Calculated properties

r2SCAN run on Pb2Re2O9 (111) in P-1, #2 finished: E_surf = 0.2 J/m²
r2SCAN run on Ti6ON (10-11) in P-31c, #163 finished: vacuum work function = 3.2 eV
r2SCAN, from the Fermi surface run on Ac2Te3S2 in Cmcm, #63 finished: ⟨ħω_p⟩ = 5.87 eV
r2SCAN+rVV10 run on Bi2Nb3Te5 in R3m finished: shear modulus μ = 66 GPa, modulus of elasticity in tension = 161 GPa
r2SCAN+rVV10 run on GeOsS in Pmn2_1, #31 finished: average volume per atom = 16 A^3/atom
r2SCAN+U run on Mg3NiO4 in Pm-3m, #221, temperature: 300, grain: 20 finished: Γ_4ph/Γ_total of heat-carrying phonons at room temperature (r2SCAN+U, BTE) = 5.7 %, r2SCAN+U BTE phonon MFP at 50% thermal conductivity accumulation at room temperature = 203.8 nm
r2SCAN+rVV10 run on BaMgSnBi in P4/nmm finished: average volume per atom = 34 A^3/atom
r2SCAN run on Sc3Os3Ge2B in P-62m, #189 finished: average volume per atom = 15 A^3/atom
r2SCAN+rVV10 run on Sn5Te4Se (112) in I4/m, #87 finished: E_surf = 0.4 J/m²
r2SCAN run on LaGaTeO6 in P312, (10-11) surface (remark: may be polar) finished: E_surf = 1.3 J/m²
r2SCAN run on YCo2Si2 in P4/nmm, #129 finished: r2SCAN plasma frequency = 3.72 eV, ρ(300 K) for 8 nm × 8 nm wire from r2SCAN = 51.1 uOhm cm, ρ_ph(77 K) from Ziman's formula with r2SCAN = 7.82 uOhm cm, τ_Drude (300 K, r2SCAN) = 6.6 fs, phonon-limited temperature coefficient of resistivity α (r2SCAN, 300 K) = 0.373 % per K, ratio of the resistivity along the least conductive direction to that along the most conductive = 3.31
r2SCAN run on Sc2W4Si3C3 in C2/m, #12 finished: net magnetic moment μ = 0.0 μB/atom
r2SCAN run on Na4Ba3Ge2N6 in C2/m, #12 finished: net magnetic moment μ = 0.0 μB/atom
r2SCAN+rVV10 run on Na2Pb2Te3 in R-3m, #166 finished: incompressibility = 34 GPa
r2SCAN run on Sc4Co2Cd2In3 (001) in P2/m, #10 finished: vacuum work function = 3.9 eV
HSE06 run on Ag3Ir5S9 in P-31m, #162 finished: average volume per atom = 19 A^3/atom
r2SCAN run on Ge3NbN5 in P-3m1, #164 finished: formation energy = -0.3 eV/atom
r2SCAN run on Cr2N (11-1) in P2_1/c, #14 finished: vacuum work function = 3.8 eV [expt.: Cr2N (P-31m): work function = 3.45 eV (film, 298 K, ion-plasma coating on steel, glow-discharge cleaned, contact potential difference)]
r2SCAN+U run on CsFeO2 in I-42d, #122 finished: crystal density = 4.94 g/cm³
r2SCAN run on La4Ga6O15 in Cm finished: net magnetic moment μ = 0.0 μB/atom
r2SCAN run on PaC in Fm-3m finished: crystal density = 12.27 g/cm³, signed distance to the hull of all other phases (positive above) = -52 meV/atom, E_coh = 7.57 eV/atom, density of states at the Fermi level = 0.77 per eV per atom
r2SCAN run on Cs2PbGe (100) in I4_1/a, #88 (remark: may be polar) finished: E_surf = 0.2 J/m²
r2SCAN+DMFT at 600 K, paramagnetic, with an assumed rate for phonons run on Ba2Ru3O9 in I23, double counting: following, bands: r2scan, kelvin: 600 finished: dc resistivity ρ at T = 600 K (DMFT) = 361 uOhm cm
r2SCAN+DMFT at 600 K with U = 7.9 eV and no U on the anions, paramagnetic run on Mg4Ni6Ge2AsO16 in R3m, #160, u: 7.9, double counting: following, bands: r2scan, kelvin: 600, wavelength: 5000 finished: energy of the lowest-lying plasmon mode within DMFT (polarisation-averaged or polarised along the best-conducting direction) = 1.31 eV